First-principles data

Task: estimate the r2SCAN meta-GGA result for Fe5Co (P2/m, No. 10).
Answer: Fe 3d PDOS per atom integrated over occupied states 6.8, iron 3d band centre (filled states only, Fermi level at zero) -2.40 eV, Co 3d PDOS per atom integrated over occupied states 7.7 and cobalt 3d band centre (filled states only, Fermi level at zero) -2.72 eV

Task: estimate the r2SCAN meta-GGA result for KGaH2 (Pnma).
Answer: H 1s PDOS per atom integrated over occupied states 1.2 and centroid of the occupied H 1s PDOS (E_VBM = 0) -4.22 eV

Task: estimate the r2SCAN meta-GGA result for Cr3Ni7 (C2/m, No. 12).
Answer: Cr 3d PDOS per atom integrated over occupied states 5.1, chromium 3d band centre (filled states only, Fermi level at zero) -2.25 eV, Ni 3d PDOS per atom integrated over occupied states 8.8 and nickel 3d band centre (filled states only, Fermi level at zero) -2.14 eV

Q: What does r2SCAN+rVV10 give for orthorhombic antimony selenide?
A: The Sb 5s PDOS per atom integrated over occupied states is 1.9, the centroid of the occupied Sb 5s PDOS (E_VBM = 0) is -8.76 eV, the Sb 5p PDOS per atom integrated over occupied states is 2.6, the Se 4p PDOS per atom integrated over occupied states is 4.4 and the centroid of the occupied Se 4p PDOS (E_VBM = 0) is -2.64 eV.